LAK on r²SCAN geometries predicts that an H atom (neighbours Ga at 1.68 Å (which has 3 O), In at 1.92 Å (4 O); nearest O at 2.67 and 2.71 Å) at an O vacancy holding one H (charge 0; as H on metal; the missing O was bonded to 3 In and 1 Ga; nearest metals In at 1.9 Å, Zn at 2.1 Å, In at 2.3 Å, Ga at 3.0 Å and Ga at 3.5 Å) in a-InGaZnO4 (low density, 5.53 g/cc) (remark: not checked against measurements; a learned potential made the glass; this form is never the stable one in HSE06) has a ¹H a_iso of 6.6 MHz, a weakest principal hyperfine coupling to the hydrogen-1 nucleus of 5.4 MHz, a ¹H hyperfine interaction along the principal axis of second-strongest coupling of 5.7 MHz and a ¹H hyperfine coupling tensor principal component (largest in magnitude) of 8.7 MHz.